Simulation summary

Compound	Space group	Functional	Hole effective mass (harmonic mean over directions) [m_0]	Hill shear modulus [GPa]	Modulus of elasticity (Hill average) [GPa]	max. Γ phonon freq. (computed cell) [1/cm]	Mixing energy relative to YAgSe2 and YAgTe2 in the P-421m structure [meV per atom]	Voigt-Reuss-Hill Poisson ratio ν_VRH
ordered YAgTe1.5Se0.5	Cm	PBEsol	0.319	23.61	60.95	186.7	5.787	0.290